{"compound": "zircon-type ZrSiO4", "system": "O vacancy complexed with an interstitial H atom (V(O)–H(i)), charge -3, C1 symmetry, local vibrational mode: the highest of 3, mainly a stretch of Zr-H", "method": "PBEsol at r²SCAN's lattice", "harmonic vibrational wavenumber [cm^-1]": 1591}
{"compound": "hydroxylated α-cristobalite SiO2(101) (single silanols, 4.9 OH/nm²)", "system": "band of the bend of OH bonded to Si (mixed with the C-C stretch of CH3 bonded to C; the lower in wavenumber of 2 such; 2 modes per cell) at the reacting site after the step O-SiMe3* + SiH2(NEt2)2 → O-SiH2(NEt2)* + SiMe3(NEt2) (earlier: SiMe3(NMe2) binds at O-H and loses NMe2 as HNMe2), 1.6 nm² cell", "method": "PBEsol", "remark": "not checked against measurements; the product may have lower forms; rough, from few k-points", "infrared band strength per cell, summed over the two in-plane axes [km/mol]": 54}